Calculated properties

Formula, Symmetry, Method, Result
Fe7Ga intermetallic, "I4/mmm, No. 139", DFT-r2SCAN, "mean linear thermal expansion at 300 K in the full quasi-harmonic approximation by r2SCAN 13.7 10⁻⁶/K; share of the positive part of the expansion at 300 K that modes with a negative Grüneisen parameter cancel, by r2SCAN 0.00 %"
Pd4Al3Ge (palladium aluminum germanide), "R3, No. 146", DFT-r2SCAN, "mean linear thermal expansion at 300 K in the full quasi-harmonic approximation by r2SCAN 13.1 10⁻⁶/K; share of the positive part of the expansion at 300 K that modes with a negative Grüneisen parameter cancel, by r2SCAN 0.00 %"
OsB (osmium boride), "P-6m2, No. 187", DFT-r2SCAN, "mean linear thermal expansion at 300 K in the full quasi-harmonic approximation by r2SCAN 4.6 10⁻⁶/K; share of the positive part of the expansion at 300 K that modes with a negative Grüneisen parameter cancel, by r2SCAN 0.00 %"
La2NiSnO6, P21/c, DFT-r2SCAN, "mean linear thermal expansion at 300 K in the full quasi-harmonic approximation by r2SCAN 8.0 10⁻⁶/K; share of the positive part of the expansion at 300 K that modes with a negative Grüneisen parameter cancel, by r2SCAN 0.00 %"
Co6Sn2B (cobalt tin boride), "Fm-3m, No. 225", DFT-r2SCAN, "mean linear thermal expansion at 300 K in the full quasi-harmonic approximation by r2SCAN 18.2 10⁻⁶/K; share of the positive part of the expansion at 300 K that modes with a negative Grüneisen parameter cancel, by r2SCAN 0.00 %"
Au2RhIn intermetallic, "P4/mmm, No. 123", DFT-r2SCAN, "mean linear thermal expansion at 300 K in the full quasi-harmonic approximation by r2SCAN 16.4 10⁻⁶/K; share of the positive part of the expansion at 300 K that modes with a negative Grüneisen parameter cancel, by r2SCAN 0.00 %; lowest thermal expansion in any direction at 300 K by r2SCAN 14.0 10⁻⁶/K; highest thermal expansion in any direction at 300 K by r2SCAN 14.7 10⁻⁶/K"
Ti2GaN MAX phase, -, DFT-r2SCAN, "mean linear thermal expansion at 300 K in the full quasi-harmonic approximation by r2SCAN 8.3 10⁻⁶/K; share of the positive part of the expansion at 300 K that modes with a negative Grüneisen parameter cancel, by r2SCAN 0.00 %; lowest thermal expansion in any direction at 300 K by r2SCAN 6.5 10⁻⁶/K; highest thermal expansion in any direction at 300 K by r2SCAN 8.7 10⁻⁶/K"
Eu2IrGa3 intermetallic, "P63/mmc, No. 194", DFT-r2SCAN, "mean linear thermal expansion at 300 K in the full quasi-harmonic approximation by r2SCAN 16.4 10⁻⁶/K; share of the positive part of the expansion at 300 K that modes with a negative Grüneisen parameter cancel, by r2SCAN 0.00 %"
Na6Ag7 intermetallic, "R-3m, No. 166", DFT-r2SCAN, "mean linear thermal expansion at 300 K in the full quasi-harmonic approximation by r2SCAN 33.6 10⁻⁶/K; share of the positive part of the expansion at 300 K that modes with a negative Grüneisen parameter cancel, by r2SCAN 0.00 %; lowest thermal expansion in any direction at 300 K by r2SCAN 22.4 10⁻⁶/K; highest thermal expansion in any direction at 300 K by r2SCAN 38.4 10⁻⁶/K"
NdRhIn2 intermetallic, "Cmcm, No. 63", DFT-r2SCAN, "mean linear thermal expansion at 300 K in the full quasi-harmonic approximation by r2SCAN 14.1 10⁻⁶/K; share of the positive part of the expansion at 300 K that modes with a negative Grüneisen parameter cancel, by r2SCAN 0.00 %; lowest thermal expansion in any direction at 300 K by r2SCAN 6.7 10⁻⁶/K; highest thermal expansion in any direction at 300 K by r2SCAN 16.6 10⁻⁶/K"
FeSbO4, "I41md, No. 109", DFT-r2SCAN, "mean linear thermal expansion at 300 K in the full quasi-harmonic approximation by r2SCAN 4.9 10⁻⁶/K; share of the positive part of the expansion at 300 K that modes with a negative Grüneisen parameter cancel, by r2SCAN 4 %"
Sc3Au4Zn2 intermetallic, "Amm2, No. 38", DFT-r2SCAN, "mean linear thermal expansion at 300 K in the full quasi-harmonic approximation by r2SCAN 15.0 10⁻⁶/K; share of the positive part of the expansion at 300 K that modes with a negative Grüneisen parameter cancel, by r2SCAN 0.00 %"
Co2B (cobalt boride), "I4/mcm, No. 140", DFT-r2SCAN, "mean linear thermal expansion at 300 K in the full quasi-harmonic approximation by r2SCAN 10.1 10⁻⁶/K; share of the positive part of the expansion at 300 K that modes with a negative Grüneisen parameter cancel, by r2SCAN 0.00 %"
ordered CaZr0.5Ti0.5SiO5, "P-1, No. 2", DFT-r2SCAN, "mean linear thermal expansion at 300 K in the full quasi-harmonic approximation by r2SCAN 6.7 10⁻⁶/K; share of the positive part of the expansion at 300 K that modes with a negative Grüneisen parameter cancel, by r2SCAN 1 %"
zircon-type NbBO4, -, DFT-r2SCAN, "mean linear thermal expansion at 300 K in the full quasi-harmonic approximation by r2SCAN 3.4 10⁻⁶/K; share of the positive part of the expansion at 300 K that modes with a negative Grüneisen parameter cancel, by r2SCAN 3 %"
CaNi4B (calcium nickel boride), "P6/mmm, No. 191", DFT-r2SCAN, "mean linear thermal expansion at 300 K in the full quasi-harmonic approximation by r2SCAN 12.0 10⁻⁶/K; share of the positive part of the expansion at 300 K that modes with a negative Grüneisen parameter cancel, by r2SCAN 0.00 %"
hexagonal ScRuSi, -, DFT-r2SCAN, "mean linear thermal expansion at 300 K in the full quasi-harmonic approximation by r2SCAN 8.5 10⁻⁶/K; share of the positive part of the expansion at 300 K that modes with a negative Grüneisen parameter cancel, by r2SCAN 0.00 %"
CaCd2As2, P-3m1, r²SCAN+rVV10, "mean linear thermal expansion at 300 K in the full quasi-harmonic approximation by r2SCAN 15.3 10⁻⁶/K; share of the positive part of the expansion at 300 K that modes with a negative Grüneisen parameter cancel, by r2SCAN 0.00 %"
Ga8SbAs7, F-43m, r²SCAN+rVV10, "mean linear thermal expansion at 300 K in the full quasi-harmonic approximation by r2SCAN 6.5 10⁻⁶/K; share of the positive part of the expansion at 300 K that modes with a negative Grüneisen parameter cancel, by r2SCAN 8 %"
L12 Ni3Ge, -, DFT-r2SCAN, "mean linear thermal expansion at 300 K in the full quasi-harmonic approximation by r2SCAN 13.2 10⁻⁶/K; share of the positive part of the expansion at 300 K that modes with a negative Grüneisen parameter cancel, by r2SCAN 0.00 %"
Pd5PbAs (palladium lead arsenide), "P4/mmm, No. 123", DFT-r2SCAN, "mean linear thermal expansion at 300 K in the full quasi-harmonic approximation by r2SCAN 15.8 10⁻⁶/K; share of the positive part of the expansion at 300 K that modes with a negative Grüneisen parameter cancel, by r2SCAN 0.00 %"